First-principles data

## orthorhombic GaAl2N3 (gallium aluminum nitride) (space group Immm, orthorhombic), biaxially strained by +0.75% in the (010) plane
r2SCAN results
unit cell dimension a: 2.922 angstrom
b: 4.076 angstrom
unit cell dimension c: 8.771 angstrom
density ρ: 5.269 g cm⁻³
average nearest-neighbor distance: 2.030 angstrom
shortest Ga–neighbor distance in the first coordination shell: 2.038 angstrom

## tetragonal CdSiN2 (space group I-42d, tetragonal)
HSE06+BSE results
BSE refractive index at 589 nm: 2.443

## tetragonal intermetallic ZrTi2CuCd2 (space group I4/mmm, tetragonal)
r2SCAN+D3(BJ)-ATM results
net magnetic moment μ: 0.49 μB/atom

## orthorhombic ordered Sn0.5Si0.5O2 (space group Pnc2, orthorhombic)
HSE06 results
volume per atom: 9.7 Å³/atom

## Sc2ZnGa (space group Fm-3m)
HSE06 results
remark: without LO-TO splitting
ω_max(Γ): 234 cm⁻¹

## Pd2Au (space group Immm)
LDA results
DOS within ~0.2 eV of E_F: 1.504 states/eV per atom
mean carrier speed at the Fermi energy: 2.687 10⁵ m/s

## CrSe2 (space group R-3m)
HISS results
net magnetic moment μ: 0.81 μB/atom

## orthorhombic LaLuAg2O2 (lanthanum lutetium silver oxide) (space group Imma, orthorhombic)
optB88-vdW results
DOS within ~0.4 eV of E_F: 0.241 states/eV per atom

## rhombohedral YCd2AsO6 (space group R3, rhombohedral)
r2SCAN results
directional harmonic mean hole mass ⟨1/m_h*⟩⁻¹: 2.797 m0

## monoclinic NaC2O2 (space group C2/m, monoclinic)
r2SCAN results
electron band mass: 2.64 m0

## MgSnAsSb (space group R3m)
SevenNet-l3i5 (machine-learned potential) results
compression modulus: 36 GPa

## rhombohedral RbMoF6 (rubidium molybdenum fluoride) (space group R-3, rhombohedral)
HSE06 results
lowest ω_opt(Γ) (< 0 if imaginary): -194.0 cm⁻¹

## monoclinic CuCdAlS3 (copper cadmium aluminum sulfide) (space group Cm, monoclinic)
SCAN results
remark: doubtful: it includes the strain energy of another functional's geometry
E_form: -0.89 eV per atom

## rhombohedral ScSb3Se2Te4 (space group R3m, rhombohedral)
r2SCAN+D3(BJ) results
directional harmonic mean hole mass ⟨1/m_h*⟩⁻¹: 0.162 m0

## rhombohedral NaYBi2O6 (sodium yttrium bismuth oxide) (space group R3, rhombohedral)
BLYP results
electron band mass: 0.63 m0

## rhombohedral NaBiTe2 (sodium bismuth telluride) (space group R3m, rhombohedral)
mTASK results
directional harmonic mean hole mass ⟨1/m_h*⟩⁻¹: 0.645 m0